{"formula": "wurtzite OZn", "case": "Pb replacing Zn, net spin 1 μB at charge +1 and 0 μB at charge 0", "xc": "HSE06", "ΔQ (+1/0) [amu^½ Å]": 1.89, "maximum ionic displacement between the +1 and 0 charge states [Å]": 0.22}
{"formula": "bixbyite In2O3", "sg": "Ia-3, #206", "case": "Se replacing O, net spin 1 μB at charge +5 and 0 μB at charge +4", "xc": "DD-r2SCAN", "remark": "it has rearranged away from the named sites; one charge is never the lowest (negative U); an unsure charge correction", "ΔQ (+5/+4) [amu^½ Å]": 3.77, "maximum ionic displacement between the +5 and +4 charge states [Å]": 0.25}
{"formula": "HfZrO4", "sg": "Pc", "case": "Si on Hf's site next to a vacancy of O, on the O site with 2 Hf + 1 Zr neighbours at a mean 2.11 Å, net spin 0 μB at charge 0 and 1 μB at charge -1, in a metastable form at charge -1", "xc": "DD-r2SCAN", "remark": "it has rearranged away from the named sites", "ΔQ (0/-1) [amu^½ Å]": 2.02, "maximum ionic displacement between the 0 and -1 charge states [Å]": 0.18}
{"formula": "monoclinic Ga2O3", "case": "pair made of an O monovacancy and S replacing O, on the O site with 3 Ga neighbours at a mean 1.91 Å and the O site with 4 Ga neighbours at a mean 2.01 Å, net spin 0 μB at charge +2 and 1 μB at charge +1, in a metastable form at charge +1", "xc": "DD-r2SCAN", "remark": "one charge is never the lowest (negative U)", "ΔQ (+2/+1) [amu^½ Å]": 2.98, "maximum ionic displacement between the +2 and +1 charge states [Å]": 0.18}
{"formula": "baddeleyite-type HfO2", "case": "pair made of N replacing O and N replacing O, on the O site with 3 Hf neighbours at a mean 2.08 Å and the O site with 3 Hf neighbours at a mean 2.08 Å, net spin 1 μB at charge +3 and 2 μB at charge +2, in a metastable form at charge +2", "xc": "DD-r2SCAN", "remark": "it has rearranged away from the named sites", "ΔQ (+3/+2) [amu^½ Å]": 2.96, "maximum ionic displacement between the +3 and +2 charge states [Å]": 0.35}
{"formula": "rhombohedral AlLaO3", "sg": "R-3c, #167", "case": "Cu replacing Al, net spin 1 μB at charge -1 and 0 μB at charge -2", "xc": "r2SCAN", "ΔQ (-1/-2) [amu^½ Å]": 2.40, "maximum ionic displacement between the -1 and -2 charge states [Å]": 0.14}
{"formula": "rutile TiO2", "sg": "P42/mnm", "case": "Ni on Ti's site, net spin 1 μB at charge -1 and 2 μB at charge -2", "xc": "DD-r2SCAN", "remark": "depends on the cell's size", "ΔQ (-1/-2) [amu^½ Å]": 2.37, "maximum ionic displacement between the -1 and -2 charge states [Å]": 0.14}
{"formula": "zincblende InP", "case": "Ta replacing In, net spin 1 μB at charge +1 and 2 μB at charge 0", "xc": "r2SCAN", "ΔQ (+1/0) [amu^½ Å]": 1.36, "maximum ionic displacement between the +1 and 0 charge states [Å]": 0.04}
{"formula": "quartz (O2Si)", "sg": "P3221, #154", "case": "pair made of F at an interstitial site and N replacing O, net spin 0 μB at charge 0 and 1 μB at charge -1", "xc": "DD-r2SCAN", "ΔQ (0/-1) [amu^½ Å]": 13.69, "maximum ionic displacement between the 0 and -1 charge states [Å]": 2.78}
{"formula": "cubic O3Y2", "sg": "Ia-3, #206", "case": "Al replacing Y, on the Y site with 6 O neighbours at a mean 2.28 Å, net spin 0 μB at charge 0 and 1 μB at charge -1", "xc": "HSE06", "ΔQ (0/-1) [amu^½ Å]": 2.73, "maximum ionic displacement between the 0 and -1 charge states [Å]": 0.14}
{"formula": "4H-CSi", "case": "pair made of a Si-on-C antisite and Mg replacing Si, on the quasi-cubic site of C and the quasi-cubic site of Si, net spin 0 μB at charge 0 and 1 μB at charge -1", "xc": "DD-r2SCAN", "ΔQ (0/-1) [amu^½ Å]": 1.18, "maximum ionic displacement between the 0 and -1 charge states [Å]": 0.15}
{"formula": "alpha-Al2O3", "case": "pair made of an O monovacancy and N replacing O, net spin 1 μB at charge 0 and 0 μB at charge -1", "xc": "HISS", "ΔQ (0/-1) [amu^½ Å]": 2.06, "maximum ionic displacement between the 0 and -1 charge states [Å]": 0.24}
{"formula": "near-interface V_O for SiO2 on polar 4H-SiC faces, model 3", "case": "3.2 Å into the amorphous SiO2 from interface 1, the Si face, (0001), of 4H-SiC against SiO2, at a site bonded to 2 Si", "xc": "HSE06", "remark": "one site in one model; one charge is only metastable; this method missed its lab check; includes rebonding", "ΔQ (0/-2) [amu^½ Å]": 11.2}
{"formula": "Si2N2O", "sg": "Cmc21", "case": "Cr on Si's site, net spin 2 μB at charge 0 and 3 μB at charge -1", "xc": "r2SCAN", "ΔQ (0/-1) [amu^½ Å]": 1.99, "maximum ionic displacement between the 0 and -1 charge states [Å]": 0.31}
{"formula": "diamond (C)", "case": "pair made of a monovacancy and Be on a lattice site, net spin 1 μB at charge -1 and 2 μB at charge -2", "xc": "DD-r2SCAN", "ΔQ (-1/-2) [amu^½ Å]": 0.65, "maximum ionic displacement between the -1 and -2 charge states [Å]": 0.19}
{"formula": "h-BN", "sg": "P63/mmc, #194", "case": "N monovacancy, net spin 0 μB at charge +1 and 1 μB at charge 0", "xc": "DD-r2SCAN", "ΔQ (+1/0) [amu^½ Å]": 1.93, "maximum ionic displacement between the +1 and 0 charge states [Å]": 0.32}